Computed values

[PBEsol + Landauer transport] (7 -5 10)/(3 -1 22) asymmetric GB (θ = 64°) of WSi2 (C11b) (remark: the same calculation in r2SCAN missed its lab check on pure metals' clean boundaries; a lower structure may exist; sensitive to the cell, as the crystal has few channels): resistance-area product = 13.5 fΩ m², ⟨R⟩ for electrons impinging from the (7 -5 10) grain = 67.6 %, ⟨R⟩ for electrons impinging from the (3 -1 22) grain = 69.3 %, G/A (Landauer) = 0.05061 ×10¹⁵ S/m²
[scalar-relativistic PBE0] pair of neutral Ar and Ba atoms in vacuum, most stable electronic state found, E = 0 for the dissociated atoms (remark: not checked against measurements): interaction potential at an internuclear distance of 0.25 Å = 10262.1 eV, interaction potential at an internuclear distance of 0.3 Å = 6698.0 eV, interaction potential at an internuclear distance of 0.35 Å = 4516.2 eV, interaction potential at an internuclear distance of 0.4 Å = 3177.2 eV, interaction potential at an internuclear distance of 0.45 Å = 2316.0 eV, interaction potential at an internuclear distance of 0.5 Å = 1734.2 eV
[r2SCAN on r2SCAN+rVV10 geometries] Si2N2O in the amorphous state, one H2 molecule (remark: not checked against measurements; a learned potential made the glass): activation energy for permeation, from the gas phase to the top of the easiest path through the glass (median of 5 cells) = 1.29 eV, median diffusion barrier over 5 cells (highest point on the lowest-barrier path through the glass, relative to the lowest-energy site) = 1.24 eV
[rev-vdW-DF2] CH2CHC adspecies on the Si termination of C54 TiSi2(111) (remark: this method missed its lab check): E_f (vs. CH4(g), H2(g)) = 3.33 eV
[ωB97M-V/SMD//B3LYP-D4] aqueous cleavage of the Hf-O bond of Hf(OH)3-OY(OH)2(H2O) (a cluster model of doped or mixed HfO2) by HF, with 3 extra explicit water molecules and 1 M etchant, route where the new group first attaches to the metal (remark: this method missed its lab check; the metal has fewer neighbors than in many solids, so may react far more easily than its film; the metal may hold too few waters; ωB97M-V's barriers on metals are below measured ones; forms with a further bridge, which can be much lower, were left out): gas-phase electronic energy component of the Gibbs free energy of activation at 25 °C = 53.6 kJ mol⁻¹, continuum solvation correction ΔΔG_solv to the free-energy barrier at 25 °C = 7.2 kJ mol⁻¹, zero-point energy contribution to the Gibbs free energy of activation at 25 °C = 0.8 kJ mol⁻¹, thermal enthalpy contribution to the Gibbs free energy of activation at 25 °C = -1.5 kJ mol⁻¹, entropic contribution (−TΔS‡) to the Gibbs free energy of activation at 25 °C = 2.3 kJ mol⁻¹
[scalar-relativistic r2SCAN] pair of neutral Hg and Bi atoms in vacuum, minimum-energy electronic state among those found: HOMO energy at 1 Å = -1.97 eV, HOMO energy at 1.1 Å = -4.15 eV, HOMO energy at 1.2 Å = -6.24 eV, HOMO energy at 1.3 Å = -5.82 eV, HOMO energy at 1.4 Å = -5.47 eV, HOMO energy at 1.5 Å = -5.19 eV
[ωB97M-V//r2SCAN+rVV10] atomic O adsorbed on β-Si3N4(0001) with 6.0 Cl and 6.0 NH per nm², coverage 0.67 per nm², reacted: OCl (with Cl from the surface, on Si) (remark: not checked against measurements; other products may be lower): reactive chemisorption energy, gas-phase reference (negative = exothermic) = -2.73 eV
[r2SCAN+rVV10 + spin-orbit coupling] Cr interstitial inside the layer of free-standing monolayer 2H-WSe2 (remark: the same atoms are lower as another defect; such values missed their lab check): (+/2+) double donor level above the valence band = -0.46 eV, (+/2+) double donor level below the conduction band = 1.87 eV, Fermi-level position of the +2/+1 charge-state transition, with the vacuum level as zero = -5.55 eV, (0/+) donor level above the valence band = 0.45 eV, (0/+) donor level below the conduction band = 0.96 eV, Fermi-level position of the +1/0 charge-state transition, with the vacuum level as zero = -4.64 eV
[r2SCAN+rVV10] (0001) face of ruthenium with 25% of its hcp hollows filled by oxygen in a 2×2 superstructure, surface Ru atom (bonded to O and 9 Ru, and to Zr of the adsorbate; 1.2 Å below the adsorbate-free surface's top heavy atom) beside intact adsorbed ZrCl4, adsorbate coverage of 0.99 per nm²: bond length d(Ru-O) = 2.14 Å, smallest bond length d(Ru–Ru) = 2.53 Å, maximum Ru–Ru bond length = 2.77 Å, Ru–Zr(ads) bond length = 2.74 Å
[HSE06-D3(BJ)//r2SCAN+rVV10] hydroxylated anatase TiO2(001), with 4.7 terminal OH per nm², etch step *Ti + *OH + HCl(g) + H2O(g) → *Ti-Cl + H2O(g) + H2O(g) (HCl turning OH into H2O, with H2O as the proton's relay), periodic surface cell, 1.28 nm² in area (remark: not checked against measurements; a barrierless path may exist; a higher saddle may lie on the way; the saddle covers only a later part of the step): E_a from the initial state of the path = 0.18 eV, transition-state energy relative to the separated reactants = -1.03 eV, highest overall barrier between any state and a later state, with the desorption step counted = 1.28 eV
[harmonic transition-state theory on rev-vdW-DF2] reaction Ta(N(CH3)2)4N* → Ta(N(CH3)2)3N* + N(CH3)2* on N-terminated ε-TaN(10-11) (remark: this method missed its lab check on barriers; no saddle, as the path falls straight to the products): log10 k_fwd (s⁻¹) at 200 °C = 13.0, log10 k_fwd (s⁻¹) at 300 °C = 13.1, log10 k_fwd (s⁻¹) at 400 °C = 13.1, 300 °C reverse rate constant per site at unit coverages, log10(k/s⁻¹) = -5.5
[PBEsol on r2SCAN+rVV10 geometries] a free-standing (111) film of 5 cation layers cut from polar orthorhombic (Pca21) Hf0.5Zr0.5O2, polar axis c, Hf and Zr in alternate planes, 1×2 cell, with 1 × (OH⁻ added on the positive face and H⁺ added on the negative face) per 91 Å² cell (remark: not checked against measurements): parent bulk phase energy with the monoclinic (P21/c) bulk set to zero = 55.2 meV per cation